Simulation summary

[r²SCAN+SOC] Ir3Cu (C2/m), neutral Cu vacancy, 36-atom cell: density of electronic states g(E) within roughly 0.4 eV on either side of the Fermi level = 0.890 states/eV per atom